Computed values

Task: estimate the r²SCAN result for Ge2 Ni2 Pd1 Pt1 Si2 (Pm, monoclinic).
Answer: density of states within about 0.4 eV of the Fermi level 0.309 states/eV per atom and energy of mixing from PtPdNi2Ge4 and PtPdNi2Si4 in the Pm structure 11.42 meV/atom

Task: estimate the r2SCAN+SOC result for the neutral strontium vacancy (20-fold site) in Ag2 Ga7 Sr3 (C2/m, monoclinic) (36 atoms/cell).
Answer: density of states within about 0.4 eV of the Fermi level 0.354 states/eV per atom

Task: estimate the r²SCAN result for In5GaN5Sb (P3m1).
Answer: density of states within about 0.4 eV of the Fermi level 0.096 states/eV per atom

Task: estimate the GGA-PBEsol result for a silver substitutional on iridium in Cr1 Ir1 Ti2 (P4/mmm, tetragonal) (sublattice concentration 1/8).
Answer: density of states within about 0.4 eV of the Fermi level 0.915 states/eV per atom, spin polarisation near the Fermi level -5.43 %, net spin moment of the cell 0.970 μB and largest spin moment on one atom 0.163 μB